formula	space group	theory	PBEsol coefficient of linear thermal expansion (CLTE) at 300 K, averaged over the three axes [ppm/K]	PBEsol mean coefficient of linear thermal expansion (CLTE) between 300 and 1000 K [ppm/K]	mode-averaged Grüneisen parameter at 300 K calculated with the PBEsol functional	PBEsol temperature derivative of pressure at constant volume at 300 K [MPa/K]
WMn3Al4Si4	P4/nmm	PBEsol, quasi-harmonic to first order	8.3	9.4	1.58	4.38